Relaxed structures from a DFT study of N on O's site near the interface of amorphous Al2O3 on amorphous InGaZnO4

They can include metastable forms and reference structures, such as a clean host or a free molecule. Learned potentials proposed many of the starting structures, and made any amorphous part.

A periodic cell (Al52Ga20In20NO157Zn20, charge +3), relaxed in r2SCAN:
270
Lattice="11 0 0 0 11 0 0 0 25.6374" pbc="T T T"
O 0.313 10.107 0.142
Ga 8.357 3.665 0.202
O 7.576 9.514 0.246
In 2.607 4.019 0.516
Zn 3.611 0.452 0.697
O 5.726 7.208 0.731
Zn 6.953 0.284 0.753
In 9.449 9.163 1.005
O 9.072 5.181 1.109
Ga 5.689 5.306 1.121
In 10.981 6.13 1.125
In 3.598 7.593 1.095
O 1.365 7.79 1.109
O 5.758 3.209 1.238
O 3.829 5.448 1.348
O 9.049 2.521 1.547
Zn 10.946 2.622 1.513
O 3.308 9.821 1.72
Zn 1.407 9.813 1.775
O 3.452 1.975 2.065
O 1.076 4.136 2.094
O 5.81 0.207 2.421
O 0.749 1.001 2.388
O 9.601 7.479 2.414
Ga 5.361 2.019 2.538
O 8.844 10.634 2.454
O 6.431 5.58 2.894
Zn 8.438 5.782 2.863
O 4.382 7.704 3.124
Ga 10.354 0.194 3.342
Zn 8.597 2.83 3.342
Ga 2.213 1.602 3.409
O 0.349 9.568 3.427
O 1.046 6.5 3.484
In 4.193 9.837 3.63
O 6.836 2.12 3.785
Ga 1.405 4.697 3.843
Ga 10.716 7.785 3.827
In 7.436 10.903 4.117
Zn 5.104 4.882 4.183
Zn 2.899 6.967 4.155
O 9.371 4.37 4.258
In 6.175 7.447 4.297
O 4.189 2.529 4.423
O 2.75 0.212 4.511
O 9.792 1.479 4.522
O 3.219 5.023 4.476
O 1.492 2.878 4.554
O 5.992 9.5 4.648
O 8.109 6.976 4.891
O 2.953 8.624 5.129
Zn 1.322 9.619 5.166
Zn 10.654 3.166 5.36
O 6.476 4.298 5.426
O 8.974 10.004 5.378
N 4.509 2.118 5.571
Ga 6.438 2.492 5.613
O 10.865 8.027 5.613
O 0.83 4.893 5.885
In 8.42 5.153 5.946
O 5.125 6.677 6.004
O 7.307 0.984 6.093
In 2.582 3.865 6.291
Zn 2.839 0.628 6.537
In 9.759 0.523 6.591
In 8.899 8.275 6.609
O 0.847 10.686 6.717
Zn 0.45 6.551 6.799
In 3.985 8.198 6.9
O 10.099 2.555 7.127
O 4.405 3.837 7.236
O 4.258 10.384 7.235
Zn 5.761 5.257 7.335
O 9.537 6.297 7.356
O 2.324 2.249 7.61
O 1.834 7.694 7.616
O 7.111 8.721 7.622
O 7.602 4.371 7.739
In 6.557 10.769 7.68
Ga 0.891 9.346 8.01
O 8.59 0.393 8.365
O 6.012 1.811 8.437
O 10.174 8.865 8.445
Ga 4.199 2.468 8.558
In 8.095 2.51 8.58
In 0.392 2.849 8.832
Zn 8.746 5.433 9.014
O 4.319 8.27 8.965
O 5.845 6.015 9.132
Ga 4.038 10.131 9.177
O 2.075 9.669 9.387
O 0.16 0.904 9.499
In 6.42 8.062 9.532
O 3.699 0.934 9.562
O 9.543 3.731 9.65
Zn 2.253 7.581 9.592
O 5.922 10.246 9.712
O 1.693 3.944 9.97
O 8.316 7.015 10.14
Ga 9.977 7.913 10.059
Zn 1.865 0.39 10.238
O 4.415 3.498 10.164
O 0.459 6.895 10.343
In 9.448 0.198 10.412
Zn 5.985 1.171 10.443
Ga 4.731 5.314 10.396
O 7.912 1.683 10.605
O 3.243 6.453 10.751
Ga 2.881 3.062 11.189
O 9.742 9.33 11.246
In 1.151 5.333 11.612
O 2.181 1.489 11.738
In 9.13 2.99 11.736
O 3.415 9.411 11.806
O 5.478 5.939 11.999
Zn 7.543 6.385 11.993
Ga 4.256 7.561 11.968
O 5.919 8.493 11.993
O 5.241 1.238 12.201
O 10.977 3.636 12.306
O 10.068 1.001 12.406
O 8.162 4.667 12.445
O 2.859 4.304 12.504
Zn 5.007 10.355 12.455
Ga 0.841 1.291 12.937
Ga 9.809 8.962 13.067
O 8.312 7.805 13.225
Ga 2.281 9.142 13.274
O 0.546 8.289 13.372
Zn 4.367 4.929 13.454
O 3.268 7.391 13.482
Ga 5.989 2.041 13.633
O 0.536 5.627 13.631
O 7.858 2.229 13.708
Ga 6.694 8.482 13.792
O 1.466 10.775 13.813
O 5.893 3.844 13.969
Al 0.009 4.018 14.113
Al 7.733 4.136 14.078
O 6.268 10.243 14.078
O 0.658 2.354 14.391
O 9.506 10.033 14.529
Al 0.63 7.014 14.622
In 9.339 1.149 14.806
O 9.381 3.854 14.898
O 7.437 5.654 15.048
O 3.076 9.29 15.066
O 5.718 7.671 15.238
O 5.351 1.51 15.334
O 4.122 5.74 15.323
Al 3.628 7.565 15.304
O 10.191 7.303 15.58
Al 1.887 10.498 15.555
O 3.033 3.421 15.742
O 1.964 6.812 15.709
Al 6.196 10.992 15.679
Al 5.81 5.784 15.855
O 0.658 4.284 16.003
Al 2.441 5.082 16.042
Al 8.639 6.549 16.046
Al 9.806 9.047 16.005
Al 1.356 2.541 16.079
O 7.848 0.375 16.225
O 2.204 1.027 16.274
Al 4.59 2.822 16.339
O 8.172 8.316 16.329
O 0.436 9.737 16.34
O 10.484 1.919 16.583
Al 9.761 3.624 16.717
O 5.725 4.171 16.76
O 5.525 9.818 16.802
Al 6.51 8.29 16.94
O 8.916 5.216 17.217
O 8.046 2.883 17.282
O 3.939 7.721 17.27
O 6.64 6.459 17.39
Al 7.247 4.405 17.643
O 2.713 10.225 17.713
Al 7.905 1.215 17.784
O 2.495 5.251 17.814
Al 4.168 9.368 17.831
O 4.28 1.983 17.851
Al 0.966 9.64 18.044
Al 2.634 1.097 18.102
O 1.531 2.623 18.053
Al 2.71 6.92 18.301
O 10.323 3.574 18.534
O 6.478 0.602 18.638
Al 10.868 1.832 18.621
Al 1.155 4.354 18.648
O 1.37 8.014 18.554
O 10.182 9.148 18.563
O 6.754 8.573 18.719
O 0.849 0.247 18.843
O 9.301 0.877 18.807
O 0.123 5.799 18.929
Al 7.212 6.86 19.163
Al 9.454 5.105 19.256
Al 10.7 7.499 19.283
Al 5.095 1.6 19.397
O 7.452 4.82 19.357
O 8.947 6.893 19.374
O 4.546 9.42 19.628
Al 9.476 10.345 19.655
O 3.363 0.961 19.848
Al 6.388 10.048 19.766
O 3.444 6.794 19.916
O 1.913 4.285 20.325
O 5.9 2.923 20.395
O 5.943 6.482 20.366
O 0.483 1.93 20.521
O 7.994 10.198 20.524
Al 0.976 0.24 20.7
Al 4.81 7.834 20.718
Al 6.13 4.728 20.788
O 5.591 0.456 20.873
Al 3.808 10.578 20.92
O 9.758 4.723 20.985
O 0.131 7.542 21.007
O 2.106 9.895 20.985
Al 2.948 5.541 21.05
O 10.471 10.421 21.087
Al 1.345 3.067 21.466
O 6.129 8.868 21.482
Al 6.493 1.822 21.719
O 4.364 4.658 21.679
Al 0.054 5.821 21.829
Al 1.686 8.188 21.791
O 3.6 8.206 22.027
Al 7.565 9.601 22.117
O 8.164 2.341 22.205
O 1.821 6.306 22.165
O 7.158 4.883 22.322
O 2.733 2.439 22.447
Al 8.823 4.162 22.399
O 0.511 4.009 22.651
Al 10.505 10.101 22.81
O 3.955 10.929 22.751
O 0.942 0.464 22.893
Al 4.118 3.433 22.931
O 9.014 8.981 22.919
O 7.058 0.103 23.091
O 5.577 2.442 23.139
O 9.838 5.974 23.123
Al 2.597 0.871 23.292
O 0.745 8.835 23.274
Al 4.161 7.909 23.649
Al 8.364 1.374 23.704
O 5.016 6.427 23.73
Al 6.573 5.744 23.767
Al 9.266 7.439 23.792
Al 5.393 10.816 23.783
O 9.777 0.367 24.011
O 9.271 3.634 24.15
Al 0.042 3.904 24.303
O 7.59 7.13 24.28
O 5.388 9.116 24.277
O 4.008 3.458 24.722
Al 0.474 0.697 24.762
O 2.853 8.136 24.789
O 2.304 0.695 24.987
Al 1.059 8.448 25.007
Al 5.702 2.675 25.058
O 7.469 1.95 25.154
O 0.409 2.422 25.246
O 6.667 4.569 25.152
O 0.977 5.065 25.239
O 10.273 7.741 25.24
O 5.224 0.809 25.263
Al 6.574 8.221 25.252

A periodic cell (Al52Ga20In20NO157Zn20, charge +1), relaxed in r2SCAN:
270
Lattice="11 0 0 0 11 0 0 0 25.6374" pbc="T T T"
O 0.28 10.07 0.137
Ga 8.356 3.636 0.237
O 7.578 9.489 0.247
Zn 3.6 0.44 0.614
In 2.61 3.887 0.559
Zn 6.943 0.267 0.732
O 5.676 7.182 0.666
O 9.046 5.205 1.014
Ga 5.676 5.284 1.095
In 3.538 7.51 1.072
O 1.342 7.766 1.087
In 9.437 9.104 1.058
O 5.775 3.17 1.226
In 0.011 6.066 1.17
O 3.819 5.389 1.3
Zn 10.96 2.633 1.545
O 9.06 2.527 1.594
O 3.3 9.766 1.577
O 3.26 2.083 1.688
Zn 1.405 9.824 1.779
O 0.969 4.234 2.109
O 5.736 0.201 2.336
O 0.764 0.975 2.329
O 9.585 7.454 2.448
O 8.854 10.61 2.489
Ga 5.427 2.01 2.568
Zn 8.431 5.697 2.834
O 6.402 5.547 2.854
O 4.345 7.652 3.093
Ga 2.322 1.693 3.247
Ga 10.386 0.217 3.324
O 0.356 9.572 3.444
In 4.269 9.773 3.437
Zn 8.752 2.8 3.47
O 1.042 6.559 3.476
O 6.955 2.026 3.775
O 4.228 2.583 3.942
Ga 1.318 4.731 3.907
Ga 10.709 7.799 3.867
Zn 5.031 4.668 4.024
O 2.827 0.177 4.242
O 9.328 4.492 4.151
Zn 2.858 7.008 4.196
In 7.439 10.871 4.171
In 6.11 7.322 4.345
O 1.544 2.88 4.39
O 3.209 5.106 4.455
O 6.001 9.425 4.529
O 9.899 1.447 4.584
O 8.014 6.944 5.038
O 2.957 8.69 5.137
Zn 1.409 9.819 5.131
N 4.379 2.341 5.424
O 6.425 4.302 5.41
Ga 6.281 2.486 5.521
O 8.832 9.989 5.502
O 10.794 8.003 5.651
Zn 0.129 2.882 5.759
O 0.882 4.878 5.805
In 8.454 5.037 5.945
Zn 3.69 0.617 5.972
O 7.134 1.002 6.14
O 5.081 6.709 6.107
In 2.837 3.814 6.195
In 9.687 0.528 6.624
In 8.849 8.206 6.649
Zn 0.455 6.495 6.733
O 0.653 10.644 6.676
In 3.91 8.179 6.931
O 9.721 2.641 7.099
O 1.538 2.566 7.223
O 4.408 10.35 7.175
Zn 5.723 5.309 7.371
O 9.559 6.24 7.379
O 1.805 7.686 7.64
In 6.598 10.765 7.743
O 4.18 4.133 7.751
O 7.502 4.46 7.776
O 7.126 8.728 7.777
Ga 0.843 9.323 7.932
O 8.558 0.384 8.431
O 10.153 8.871 8.508
O 6.093 1.877 8.606
In 8.12 2.583 8.565
Ga 4.423 2.662 8.785
In 0.325 3.123 8.8
Zn 8.624 5.543 9.004
O 4.235 8.372 9.001
Ga 3.953 10.271 9.082
O 3.491 1.122 9.184
O 5.859 6.097 9.243
O 2.027 9.811 9.307
O 0.015 1.2 9.572
Zn 2.277 7.676 9.625
In 6.34 8.13 9.629
O 9.51 3.881 9.669
O 5.778 10.361 9.768
Zn 1.755 0.627 9.986
O 1.728 4.005 10.065
Ga 9.985 7.942 10.107
O 8.32 7.068 10.22
In 9.46 0.207 10.429
O 0.51 7.006 10.445
Zn 6.138 1.191 10.546
O 4.512 3.502 10.477
Ga 4.738 5.345 10.452
O 8 1.73 10.652
O 3.24 6.471 10.793
Ga 2.838 3.101 11.292
O 9.75 9.369 11.312
O 2.208 1.445 11.68
In 9.209 3.053 11.706
In 1.198 5.414 11.655
O 3.398 9.374 11.839
Zn 7.563 6.373 11.997
Ga 4.247 7.566 12.007
O 5.923 8.516 11.974
O 5.475 5.975 12.084
O 5.241 1.226 12.222
O 0.027 3.67 12.308
Zn 4.987 10.349 12.416
O 10.09 1.026 12.527
O 8.153 4.65 12.463
O 2.807 4.311 12.644
Ga 0.902 1.282 12.935
Ga 9.815 8.959 13.12
O 8.321 7.791 13.259
Ga 2.278 9.129 13.303
O 0.549 8.294 13.439
Zn 4.377 4.933 13.471
O 3.258 7.37 13.52
Ga 5.973 2.043 13.656
O 7.828 2.217 13.747
O 0.506 5.654 13.671
Ga 6.7 8.475 13.786
O 1.502 10.776 13.837
O 5.89 3.844 14.013
Al 0.06 4.013 14.108
Al 7.75 4.101 14.087
O 6.263 10.228 14.07
O 0.802 2.398 14.364
O 9.519 10 14.598
Al 0.633 7.018 14.684
In 9.348 1.121 14.757
O 9.422 3.818 14.88
O 7.466 5.619 15.064
O 3.099 9.277 15.094
O 5.73 7.645 15.231
O 5.341 1.484 15.349
Al 3.64 7.549 15.325
O 4.132 5.729 15.361
Al 1.915 10.492 15.569
O 10.213 7.296 15.666
Al 6.204 10.971 15.671
O 3.06 3.411 15.777
Al 5.83 5.745 15.847
O 1.978 6.801 15.755
O 0.681 4.273 16.036
Al 1.389 2.526 16.076
Al 2.464 5.067 16.063
Al 8.647 6.537 16.066
Al 9.823 9.04 16.102
O 7.851 0.355 16.21
O 2.24 1.014 16.292
O 8.17 8.298 16.342
Al 4.607 2.802 16.359
O 0.481 9.723 16.351
O 10.517 1.894 16.539
Al 9.79 3.594 16.697
O 5.742 4.143 16.775
O 5.534 9.795 16.793
Al 6.508 8.261 16.931
O 8.931 5.185 17.215
O 8.067 2.856 17.264
O 3.957 7.705 17.285
O 6.651 6.432 17.384
Al 7.27 4.374 17.637
O 2.739 10.215 17.737
Al 7.912 1.191 17.762
O 2.519 5.231 17.837
Al 4.188 9.352 17.833
O 4.297 1.97 17.87
Al 2.652 1.086 18.12
O 1.544 2.6 18.061
Al 1.003 9.631 18.052
Al 2.721 6.904 18.308
O 10.332 3.544 18.519
O 10.168 9.12 18.482
O 6.489 0.574 18.619
Al 10.885 1.807 18.628
Al 1.157 4.334 18.633
O 1.378 8.001 18.563
O 6.751 8.544 18.71
O 9.312 0.85 18.775
O 0.851 0.221 18.858
O 0.123 5.782 18.88
Al 9.462 5.083 19.231
Al 7.214 6.833 19.155
O 7.468 4.798 19.347
Al 10.705 7.472 19.26
Al 5.118 1.571 19.405
O 8.952 6.878 19.352
O 4.556 9.39 19.623
Al 9.48 10.313 19.611
Al 6.393 10.02 19.76
O 3.377 0.942 19.854
O 3.449 6.772 19.923
O 1.888 4.275 20.324
O 5.935 2.889 20.384
O 5.949 6.45 20.355
O 0.463 1.917 20.499
O 8.007 10.167 20.494
Al 0.958 0.222 20.746
Al 4.823 7.804 20.726
Al 6.14 4.693 20.786
O 5.612 0.423 20.851
O 2.099 9.852 20.939
Al 3.8 10.536 20.9
O 9.775 4.715 20.959
Al 2.949 5.512 21.048
O 0.132 7.508 20.987
O 10.459 10.353 21.047
Al 1.323 3.047 21.46
O 6.149 8.845 21.462
O 4.368 4.614 21.642
Al 6.531 1.777 21.716
Al 0.054 5.798 21.83
Al 1.689 8.171 21.779
O 3.603 8.207 22.013
Al 7.576 9.596 22.103
O 8.195 2.34 22.165
O 1.821 6.286 22.159
O 7.171 4.867 22.309
O 2.727 2.43 22.422
Al 8.848 4.169 22.395
O 0.482 3.98 22.649
O 0.945 0.453 22.749
O 3.96 10.915 22.706
Al 10.491 10.067 22.781
Al 4.131 3.4 22.914
O 9.01 8.949 22.906
O 7.078 0.116 23.047
O 5.597 2.417 23.104
O 9.8 5.935 23.103
Al 2.581 0.841 23.227
O 0.742 8.827 23.256
O 5.015 6.41 23.636
Al 4.156 7.891 23.639
Al 8.431 1.449 23.704
Al 5.406 10.811 23.738
Al 6.564 5.722 23.755
Al 9.248 7.407 23.803
O 9.805 0.362 23.959
O 9.273 3.536 24.136
O 5.393 9.108 24.238
Al 0.053 3.843 24.318
O 7.57 7.114 24.268
O 4.025 3.44 24.683
O 2.825 8.074 24.749
Al 0.463 0.645 24.782
O 2.268 0.575 24.891
Al 5.699 2.66 25.046
Al 1.035 8.419 25.003
O 6.652 4.538 25.123
O 5.227 0.795 25.204
O 7.481 1.927 25.155
O 0.997 4.995 25.236
O 10.261 7.715 25.226
Al 6.562 8.215 25.242
O 0.41 2.362 25.251

A periodic cell (Al52Ga20In20NO157Zn20, charge +1), relaxed in r2SCAN:
270
Lattice="11 0 0 0 11 0 0 0 25.6374" pbc="T T T"
O 0.332 10.09 0.141
Ga 8.416 3.623 0.225
O 7.603 9.532 0.268
In 2.66 3.926 0.572
Zn 3.651 0.448 0.669
O 5.726 7.203 0.667
Zn 6.937 0.3 0.777
O 9.084 5.199 1.005
Ga 5.73 5.301 1.066
In 0.034 6.079 1.132
In 3.595 7.555 1.079
O 1.379 7.768 1.093
In 9.473 9.151 1.053
O 5.812 3.209 1.214
O 3.874 5.421 1.296
Zn 0.064 2.596 1.517
O 9.177 2.522 1.552
O 3.327 9.79 1.636
O 3.368 2.097 1.836
Zn 1.436 9.824 1.8
O 1.028 4.228 2.085
O 5.71 0.258 2.349
O 0.832 0.957 2.38
O 9.582 7.453 2.411
O 8.936 10.608 2.532
Ga 5.351 2.068 2.554
O 6.47 5.577 2.831
Zn 8.481 5.684 2.819
O 4.375 7.689 3.084
Ga 2.349 1.65 3.332
Ga 10.45 0.205 3.4
Zn 8.921 2.817 3.435
O 1.032 6.544 3.493
O 0.38 9.535 3.456
In 4.309 9.822 3.515
O 7.2 1.992 3.634
Ga 10.667 7.759 3.843
Ga 1.353 4.731 3.877
Zn 5.105 4.664 3.939
Zn 2.877 7.048 4.138
O 4.679 2.694 4.186
O 9.441 4.517 4.167
In 7.48 10.882 4.175
O 2.956 0.24 4.35
O 3.259 5.154 4.339
In 6.153 7.31 4.309
O 1.639 2.923 4.415
O 6.104 9.377 4.459
O 10.052 1.469 4.662
O 8.078 6.961 5.021
Ga 6.273 2.491 5.2
O 3 8.673 5.156
Zn 1.297 9.505 5.213
O 6.465 4.284 5.422
O 10.821 8.01 5.63
O 8.901 10.096 5.582
Zn 0.16 2.943 5.741
O 6.652 0.903 5.946
O 0.997 4.87 5.867
In 8.47 5.051 5.936
In 3.003 4.058 6.117
O 5.135 6.725 6.085
Zn 3.125 0.485 6.283
In 9.873 0.545 6.742
In 8.837 8.251 6.653
O 0.841 10.61 6.718
Zn 0.453 6.485 6.767
In 3.964 8.162 6.97
N 2.857 2.196 7.082
O 9.792 2.669 7.159
O 1.394 2.32 7.311
O 4.291 10.287 7.286
Zn 5.799 5.383 7.404
O 9.572 6.268 7.377
O 1.821 7.662 7.635
O 7.096 8.762 7.741
In 6.472 10.803 7.701
O 4.197 4.394 7.778
O 7.543 4.497 7.767
Ga 0.881 9.289 8.011
O 8.46 0.458 8.335
O 5.933 1.903 8.476
Ga 4.15 2.617 8.547
In 7.985 2.598 8.547
O 10.151 8.893 8.49
In 0.207 3.041 8.93
Zn 8.633 5.551 9.023
O 4.248 8.292 9.072
Ga 3.955 10.18 9.232
O 5.954 6.101 9.302
O 2.003 9.712 9.411
O 10.962 1.029 9.499
O 3.594 1.003 9.559
Zn 2.275 7.586 9.623
In 6.381 8.151 9.632
O 9.406 3.839 9.71
O 5.831 10.329 9.796
O 1.72 3.892 10.031
Zn 1.72 0.529 10.06
Ga 10.004 7.943 10.101
O 8.342 7.087 10.218
O 4.478 3.441 10.325
In 9.31 0.212 10.407
Zn 5.854 1.331 10.439
Ga 4.734 5.286 10.381
O 0.488 6.933 10.406
O 7.844 1.723 10.623
O 3.217 6.386 10.787
Ga 2.896 2.989 11.251
O 9.743 9.385 11.279
In 1.211 5.324 11.621
O 2.096 1.428 11.706
In 9.076 3.014 11.742
O 3.429 9.359 11.819
Zn 7.512 6.38 11.973
Ga 4.243 7.516 11.984
O 5.926 8.468 11.998
O 5.435 5.922 12.052
O 5.183 1.239 12.24
O 10.922 3.672 12.285
Zn 5.046 10.337 12.365
O 10.008 1.022 12.508
O 8.096 4.666 12.478
O 2.822 4.213 12.593
Ga 0.815 1.26 12.951
Ga 9.806 8.956 13.084
O 8.319 7.788 13.25
Ga 2.287 9.138 13.276
O 0.546 8.284 13.387
Zn 4.347 4.907 13.455
O 3.248 7.373 13.505
Ga 5.946 2.04 13.657
O 7.808 2.232 13.743
O 0.585 5.613 13.653
Ga 6.699 8.469 13.795
O 1.455 10.757 13.837
O 5.86 3.836 14.045
Al 0.015 4.01 14.079
Al 7.712 4.118 14.104
O 6.28 10.231 14.069
O 0.739 2.395 14.364
Al 0.648 7.008 14.629
O 9.515 10.007 14.561
In 9.319 1.128 14.77
O 9.395 3.846 14.884
O 7.44 5.629 15.079
O 3.086 9.282 15.079
O 5.727 7.652 15.244
O 4.116 5.732 15.347
Al 3.627 7.553 15.314
O 5.337 1.485 15.36
O 10.208 7.285 15.592
Al 1.894 10.483 15.566
O 1.963 6.811 15.743
Al 6.2 10.973 15.67
O 3.04 3.413 15.77
Al 5.806 5.76 15.863
O 0.657 4.273 16.046
Al 8.656 6.532 16.045
Al 9.825 9.026 16.03
Al 1.367 2.53 16.07
Al 2.442 5.073 16.053
O 7.849 0.361 16.215
O 2.211 1.013 16.285
O 8.188 8.292 16.345
Al 4.597 2.813 16.355
O 0.457 9.714 16.36
O 10.498 1.901 16.547
Al 9.793 3.613 16.699
O 5.727 4.157 16.792
O 5.539 9.799 16.799
Al 6.52 8.267 16.939
O 8.934 5.203 17.217
O 8.061 2.872 17.265
O 3.952 7.712 17.277
O 6.642 6.442 17.401
Al 7.267 4.393 17.64
O 2.73 10.217 17.729
Al 7.918 1.205 17.767
O 2.516 5.24 17.826
Al 4.184 9.358 17.831
O 4.287 1.973 17.866
Al 2.644 1.087 18.114
O 1.539 2.605 18.061
Al 0.989 9.629 18.064
Al 2.727 6.909 18.307
O 10.331 3.555 18.529
O 6.494 0.587 18.622
Al 10.887 1.819 18.632
Al 1.163 4.342 18.634
O 1.388 8.002 18.572
O 10.195 9.129 18.556
O 6.772 8.559 18.715
O 9.316 0.865 18.789
O 0.858 0.233 18.862
O 0.133 5.788 18.904
Al 9.469 5.09 19.248
Al 7.228 6.847 19.162
Al 10.714 7.481 19.287
Al 5.117 1.582 19.402
O 7.48 4.803 19.353
O 8.962 6.881 19.375
O 4.567 9.401 19.622
Al 9.497 10.337 19.642
Al 6.407 10.034 19.762
O 3.379 0.945 19.856
O 3.47 6.781 19.917
O 1.923 4.28 20.315
O 5.94 2.9 20.384
O 5.965 6.463 20.363
O 0.489 1.927 20.516
O 8.016 10.19 20.509
Al 0.985 0.236 20.745
Al 4.838 7.816 20.723
Al 6.158 4.705 20.787
O 5.619 0.436 20.855
Al 3.818 10.546 20.91
O 9.791 4.717 20.976
Al 2.972 5.523 21.045
O 0.146 7.519 21.011
O 2.114 9.866 20.957
O 10.477 10.399 21.079
Al 1.365 3.059 21.458
O 6.163 8.857 21.464
Al 6.541 1.791 21.714
O 4.389 4.63 21.65
Al 0.079 5.803 21.842
Al 1.708 8.179 21.79
O 3.624 8.22 22.016
Al 7.591 9.603 22.111
O 8.207 2.342 22.172
O 1.849 6.299 22.157
O 7.195 4.88 22.307
O 2.761 2.437 22.43
Al 8.861 4.162 22.398
O 0.536 4.005 22.642
O 3.988 10.922 22.72
O 0.983 0.46 22.811
Al 10.515 10.078 22.801
Al 4.156 3.419 22.923
O 9.032 8.963 22.91
O 7.098 0.123 23.058
O 5.62 2.433 23.111
O 9.838 5.949 23.123
Al 2.628 0.861 23.26
O 0.766 8.833 23.268
O 5.044 6.428 23.641
Al 4.191 7.912 23.641
Al 8.444 1.433 23.706
Al 6.598 5.749 23.747
Al 9.284 7.424 23.805
Al 5.431 10.829 23.756
O 9.828 0.366 23.979
O 9.322 3.543 24.125
O 5.428 9.125 24.248
Al 0.099 3.858 24.306
O 7.603 7.142 24.268
O 4.048 3.45 24.697
Al 0.516 0.656 24.761
O 2.867 8.111 24.76
O 2.332 0.611 24.934
Al 5.74 2.686 25.047
Al 1.075 8.44 25.014
O 6.696 4.557 25.102
O 5.255 0.821 25.217
O 7.514 1.946 25.159
O 0.481 2.377 25.226
O 1.04 5.014 25.225
O 10.29 7.741 25.236
Al 6.607 8.246 25.251
